Calculated properties

Nb$_3$CN$_2$ (space group P$\bar{6}$m2), neutral C-site vacancy (V$_\text{C}$), 24-atom cell; PBEsol; mean radial displacement of the defect's first coordination shell (positive outward) 0.029 Å; maximum change in position of a host atom 0.029 Å
Ag$_2$InGaTe$_4$ (space group I$\bar{4}$), Ge substituting for Ga (Ge$_\text{Ga}$), 1 in 4; PBE+D3 (remark: doubtful); M$_{tot}$ per cell 0.461 μB; maximum site-projected spin moment 0.089 μB
SrHfTa$_2$O$_8$ (space group Cm); revPBE; computed VBM–CBM gap 3.36 eV
TiNbSi$_4$ (space group Amm2), (0 1 0) face, 3.5 Å film; PBEsol; surface energy 2.28 J m⁻²